At the HSE06 level, P replacing Si (P_Si) in β-Si3N4 (net spin 0 μB at charge -1 and 1 μB at charge -2) (remark: it has rearranged away from the named sites; one charge is never the lowest (negative U); from an extrapolated curve; such values missed their lab check) shows a relaxation energy (charge -2, from the geometry of charge -1) of 1.54 eV and a Huang Rhys factor (charge -2, from the geometry of charge -1) of 38.
At the r2SCAN level, an In–vacancy defect pair (In_Hf–V_O) in baddeleyite-type HfO2 (on the O site with 3 Hf neighbours at a mean 2.08 Å, net spin 0 μB at charge +1 and 1 μB at charge 0) (remark: one charge is never the lowest (negative U); such values missed their lab check) shows a relaxation energy (charge +1, from the geometry of charge 0) of 1.33 eV, a Huang Rhys factor (charge +1, from the geometry of charge 0) of 52, an effective phonon energy (charge +1, along the +1/0 configuration coordinate) of 22 meV, a relaxation energy (charge 0, from the geometry of charge +1) of 1.28 eV, a Huang Rhys factor (charge 0, from the geometry of charge +1) of 50 and an effective phonon energy (charge 0, along the +1/0 configuration coordinate) of 22 meV.
At the HISS level, Bi replacing Si (Bi_Si) in alpha-quartz SiO2 [P3_221] (net spin 1 μB at charge 0 and 0 μB at charge -1) (remark: such values missed their lab check) shows a relaxation energy (charge 0, from the geometry of charge -1) of 1.48 eV and a relaxation energy (charge -1, from the geometry of charge 0) of 1.51 eV.
According to HSE06, a Mn–vacancy defect pair (Mn_Ga–V_Ga) in wurtzite GaN (net spin 5 μB at charge 0 and 4 μB at charge -1) (remark: the spin is unsure; such values missed their lab check) has a relaxation energy (charge 0, from the geometry of charge -1) of 0.50 eV, a Huang Rhys factor (charge 0, from the geometry of charge -1) of 12, an effective phonon energy (charge 0, along the 0/-1 configuration coordinate) of 35 meV, a relaxation energy (charge -1, from the geometry of charge 0) of 0.57 eV, a Huang Rhys factor (charge -1, from the geometry of charge 0) of 13 and an effective phonon energy (charge -1, along the 0/-1 configuration coordinate) of 37 meV.
According to DD-r2SCAN, Se on Si's site in diamond cubic Si [Fd-3m] (net spin 1 μB at charge +1 and 0 μB at charge 0) (remark: such values missed their lab check) has a relaxation energy (charge +1, from the geometry of charge 0) of 0.02 eV, a Huang Rhys factor (charge +1, from the geometry of charge 0) of 0.52, an effective phonon energy (charge +1, along the +1/0 configuration coordinate) of 37 meV, a relaxation energy (charge 0, from the geometry of charge +1) of 0.02 eV, a Huang Rhys factor (charge 0, from the geometry of charge +1) of 0.52 and an effective phonon energy (charge 0, along the +1/0 configuration coordinate) of 37 meV.
According to r2SCAN, Ca on Si's site in 4H-SiC [P63mc] (on the quasi-cubic site of Si, net spin 2 μB at charge 0 and 1 μB at charge -1) (remark: the spin is unsure; such values missed their lab check) has a relaxation energy (charge 0, from the geometry of charge -1) of 0.28 eV, a Huang Rhys factor (charge 0, from the geometry of charge -1) of 5.3, an effective phonon energy (charge 0, along the 0/-1 configuration coordinate) of 41 meV, a relaxation energy (charge -1, from the geometry of charge 0) of 0.27 eV, a Huang Rhys factor (charge -1, from the geometry of charge 0) of 4.9 and an effective phonon energy (charge -1, along the 0/-1 configuration coordinate) of 45 meV.